r2SCAN meta-GGA run on Cu2O [Pn-3m], Cl on O's site next to interstitial H, charge 0, C1 symmetry (remark: the structure may be metastable in r2SCAN; may depend on the cell's size and k-points) finished: average H–Cu bond length over 2 bonds to the defect H = 1.573 Å, total spin magnetic moment = 0 μ_B